## GaInAlN$_{3}$ (space group Imm2)
PET-OMat-S (machine-learned potential) results
remark: without LO-TO splitting
ω$_{max}$(Γ): 604 cm-1

## SnSeTe, 2D form
DFT-LDA results
remark: without LO-TO splitting
ω$_{max}$(Γ): 227 cm-1